Within r2SCAN ΔSCF on r2SCAN+rVV10 geometries, a Cl atom (bonded to Ta) of intact adsorbed TaCl5 on Rh(111) (clean surface) (surface coverage 1.01 nm⁻²) (remark: not checked against measurements) is found to have an initial-state part of the Cl 2p3/2 shift (relative to Cl bonded to Ta in gaseous TaCl5, a mean over 5 such atoms, after adding the adsorbate-free surface's work function) of -1.15 eV.

A Cl atom (bonded to Cl, and to Hf of the surface) of intact adsorbed Cl2 on pristine monoclinic HfO2(-111) (surface coverage 0.76 nm⁻²) was studied in r2SCAN ΔSCF on r2SCAN+rVV10 geometries (remark: not checked against measurements; at best metastable, as a reacted form is lower), where its ΔBE_initial(Cl 2p3/2) vs Cl bonded to Cl in gas-phase Cl2 equals 1.04 eV.